With PBEsol, we obtain for SrCu$_{2}$Ge (R-3m) (constrained to the SrCu$_{2}$Sn lattice) a ρ$_{ab}$ (phonon-limited, 300 K) of 25.04 μΩ-cm, a phonon resistivity ρ$_{ph}$ parallel to c at T = 300 K of 66.03 μΩ-cm, a λ$_{ep}$ of 0.445 and an electron MFP at 300 K of 7.215 nm.